DFT results

PBEsol run on Sn₂Si₃ (space group Cm), -1% biaxial strain in the (001) plane finished: average DOS within approximately ±0.2 eV of the Fermi level = 0.091 states/eV per atom, E_strained − E_unstrained = 2.014 meV per atom, direction-averaged in-plane stress σ_ip (positive for tension) = -1.224 GPa